Calculated properties

r2SCAN predicts that Ba2TiOS3 (space group Immm) (remark: doubtful) has an effective mass of electrons of 1.06 m₀.
PBEsol gives SrInGaSe4 (space group I222, #23) (remark: doubtful) an effective mass of electrons of 0.32 m₀.
DSH predicts that 15R-zinc(II) sulfide (-1.5% uniaxial strain along [1-100]) has a calculated Eg^dir of 4.008 eV. Measurements on unstrained ZnS (sphalerite, F-43m) find a band gap of 3.6 eV.
PET-OMat-S (machine-learned potential) gives Mn2SnTe4 (space group Cmmm, #65) (remark: not the ground state) a VRH shear modulus G of 19.84 GPa, a Young's modulus (Voigt–Reuss–Hill average) of 50.62 GPa, an isotropic Poisson ratio (VRH) of 0.276, an aggregate compressional wave velocity VP of 3.185 km s⁻¹, an isotropic aggregate VS of 1.772 km s⁻¹ and a Debye temperature from elastic constants of 194.1 K.